## GeNi2Si (Pmc21), -1% biaxial strain in the (100) plane
DFT-PBE results
cell volume per atom: 12.9 Å³ per atom